Computed values

low-cristobalite SiO$_2$(101) (single-silanol coverage: 4.9 nm⁻²), band of the Si-O stretch of OH bonded to Si (mixed with the motion of the slab's own bonds; the lower in wavenumber of 2 such; 2 modes per cell) at the reacting site after the step O-SiMe3* + SiCl4 → O-SiCl3* + SiMe3Cl (earlier: SiMe3(NMe2) binds at O-H and loses NMe2 as HNMe2), 1.6 nm² cell | rev-vdW-DF2 (remark: the product may have lower forms) | mean length of the stretching bonds: 1.643 Å